Calculated properties

LAK on r2SCAN geometries run on low-density amorphous InGaZnO4 (5.24 g/cm³), O atom (bonded to 2 In and 2 Zn at 2.03 to 2.29 Å), sample 5, generated by quenching, no defect introduced (remark: such values missed their lab check; a learned potential made the glass) finished: quadrupole coupling C_Q of ¹⁷O = -1.83 MHz